{"compound": "monoclinic Sr2AlPaO6", "space_group": "P21/c", "method": "HSE06", "calculated band gap [eV]": 5.37}
{"compound": "tetragonal UNi4P2", "space_group": "P42/mnm", "method": "HSE06", "calculated band gap [eV]": 0.00}
{"compound": "NaCuHfSe2S", "space_group": "Cmcm", "method": "HSE06", "calculated band gap [eV]": 1.22}
{"compound": "orthorhombic Sr3MnBr8", "space_group": "C222", "method": "HSE06", "calculated band gap [eV]": 4.94}